{"compound": "Nb3Co4Cu", "space_group": "I4/mmm", "method": "PBEsol", "formation enthalpy [eV atom⁻¹]": -0.09}
{"compound": "La3PdAl3Si2", "space_group": "P-62m", "method": "PBEsol", "remark": "without LO-TO splitting", "maximum zone-center phonon frequency (no LO-TO splitting) [cm-1]": 289}
{"compound": "MoPtZn", "space_group": "P4mm", "method": "PET-OMAD-S (machine-learned potential)", "elastic stiffness constant C44 [GPa]": 96.88, "VRH Poisson's ratio": 0.300, "longitudinal sound velocity v_l (polycrystalline) [km/s]": 4.722, "polycrystalline transverse sound velocity [km/s]": 2.523, "θ_D from elastic constants [K]": 344.2}
{"compound": "YScAg2S4", "space_group": "Cmm2", "method": "HSE06", "volumetric mass density [g/cm3]": 4.821, "average nearest-neighbour interatomic distance [Å]": 2.592, "lattice parameter a [Å]": 9.095, "lattice constant b [Å]": 9.130, "lattice constant c [Å]": 3.964, "mean interatomic distance between yttrium and its 6 nearest neighbouring atoms [Å]": 2.769}
{"compound": "BiSb3O8", "space_group": "C2", "method": "PBEsol", "static ε_r": 22.8}
{"compound": "CrB-type tantalum monoboride", "system": "sheared by +1.5% between the [100] and [010] axes", "method": "r2SCAN", "remark": "without LO-TO splitting", "maximum zone-center phonon frequency (no LO-TO splitting) [cm-1]": 606}
{"compound": "La3Zn2Ge", "space_group": "P4/mmm", "method": "SevenNet-l3i5 (machine-learned potential)", "elastic stiffness constant C44 [GPa]": 26.93, "VRH Poisson's ratio": 0.354, "longitudinal sound velocity v_l (polycrystalline) [km/s]": 3.332, "polycrystalline transverse sound velocity [km/s]": 1.584, "θ_D from elastic constants [K]": 177.8}
{"compound": "ordered AlP0.5As0.5", "space_group": "P-4m2", "system": "under 1 GPa pressure", "method": "PBEsol+D3(BJ)", "V/N [A^3/atom]": 20.8}